Simulation summary

According to revTPSS, Sc2In2AlGa3O12 (R3) (remark: doubtful: it includes the strain energy of another functional's geometry) has an energy of mixing from ScInAl2O6 and ScInGa2O6 in the R3 structure of 5.439 meV/atom.